When the (110) Sc4ZrRh surface [#12] (slab thickness = 6.3 Å) is calculated with DFT-r2SCAN, the workfunction is 3.02 eV.
When the (110) Hf3Ru2Ni surface [#123] (slab thickness = 11.3 Å) is calculated with optPBE-vdW, the workfunction is 4.42 eV.
When neutral Y_i in CaY2Te3 [#164] (24-site supercell, all Δμ = 0 relative to the elemental phases) is calculated with DFT-PBEsol, the E_f is 4.11 eV.
When the (10-10) surface of SrAgCu2Sb2 [P-3m1] (7.6 Å film) is calculated with PET-MAD-S 1.6 (machine-learned potential), the surface energy is 0.77 J m-2.
When the (100) ScRh2Si2 surface [#139] (slab thickness = 7.9 Å) is calculated with DFT-HSE06 (remark: doubtful: it includes the strain energy of another functional's geometry), the surface energy is 2.15 J m-2.
We ran r2SCAN+rVV10 on Pb_Sb (site 2 of 2) in a sheet of InSbSe (on 1 of 12 sublattice sites) and found that its total spin moment ms of the cell is 1 μB and its largest single-site spin moment (m_max) is 0.116 μB.
When a 2D sheet of Hf3SnSe6Te2 is calculated with DFT-r2SCAN, the cell length a is 3.818 Å, the unit-cell parameter b is 13.50 Å and the height difference Δz between the highest and lowest atoms is 3.464 Å.
We ran DFT-r2SCAN on neutral V_Mn (next to 4 Nb and 4 Ta) in TaNb2Mn3 [#123] (24-site supercell, all Δμ = 0 relative to the elemental phases) and found that its E_f is 1.85 eV.
When V2FePt6 [#189] is calculated with DFT-r2SCAN (remark: not the ground state), the electronic DOS in a window of about ±0.2 eV centered on the Fermi energy is 0.675 states/eV per atom, the DOS spin polarization near EF is -6.93 % and the largest single-site spin moment (m_max) is 3.289 μB.
When the (10-10) surface of CsIBr2 [R-3m] (7.4 Å film) is calculated with HSE12, the calculated Eg (direct) is 3.312 eV.
When the (001) SrPo surface [#225] (slab thickness = 13.5 Å) is calculated with DFT-HSE06, the E_vac − E_CBM is 2.39 eV.
We ran DFT-HSE06 on a film, in (001) orientation, of GeO2 (ca. 10 Å thick, outermost oxygen exchanged for sulfur) and found that its ionization energy is 5.69 eV.
When S_N in B5N4P [#82] (on 1 of 16 sublattice sites) is calculated with DFT-HSE06 (remark: doubtful: it includes the strain energy of another functional's geometry), the substitutional energy is 5.37 eV.
When neutral Fe_Sc in ScTaFe4 [#216] (24 atoms per supercell) is calculated with r2SCAN+rVV10, the electronic DOS in a window of about ±0.4 eV centered on the Fermi energy is 0.560 states/eV per atom, the DOS spin polarization near EF is -5.26 %, the total spin moment ms of the cell is 33.97 μB and the largest single-site spin moment (m_max) is 3.115 μB.
We ran DFT-r2SCAN on Pd4Ag2Au [#5] and found that its volumetric mass density is 12.47 g/cm^3, its average distance from each atom to its closest neighbor is 2.797 Å, its cell length a is 4.900 Å, its unit-cell parameter b is 19.81 Å, its unit cell dimension c is 4.902 Å and its lattice angle β of the conventional cell is 110.2 °.
We ran DFT-r2SCAN on the (010) RhCo4Pt3 surface [#12] (slab thickness = 4.0 Å) and found that its net magnetic moment μ is 1.40 μB per atom.